HSE06 predicts that NbRuPt₂ (P4/mmm, tetragonal) has a lowest ω_opt(Γ) (< 0 if imaginary) of 110.9 cm^-1.
G0W0+BSE gives gallium tantalate (Cmmm, orthorhombic) a lowest direct exciton binding energy of 0.458 eV and a n at 589 nm including e–h interaction of 2.237.
PET-OMat-S+D3(BJ) (machine-learned potential) gives GaAl₃AsSb₃ (R3m, rhombohedral) (under uniaxial strain of +1.5% in the [1-100] direction) an E_strain of 1.543 meV/atom and an axial stress under uniaxial loading (tensile positive) of 1.202 GPa.
HSE06 gives SrZrSO₆ (P312, trigonal) (+3.6% [11-20]/[0001] shear strain) a theoretical Eg of 3.94 eV.
r2SCAN gives CdPbF₆ (R-3, rhombohedral) (biaxial ε∥ = -1.5%, (0001) plane) an E_strain of 0.405 meV/atom and an average in-plane stress (σxx + σyy)/2 (tensile > 0) of -0.298 GPa.
PBEsol gives ZrTi₂Os₃ (P-3m1, trigonal) a crystallographic density Dx of 13.69 g/cm^3, an avg. NN distance rNN of 2.662 Å, an a-axis lattice constant of 4.417 Å, a c lattice constant of 5.438 Å, a mean nearest-neighbour (NN) distance of titanium for a coordination number of 8 of 2.703 Å and a mean nearest-neighbour (NN) distance of zirconium for a coordination number of 8 of 2.723 Å.
PBEsol predicts that Ca2H3Cl (P-3m1) (remark: doubtful: it relaxed to a cell whose proportions differ from the given one's by over 8%) has a V/N of 13.5 Å³/atom.
SCAN predicts that MgLaCuZn (F-43m, cubic) has a V/N of 20.8 Å³/atom.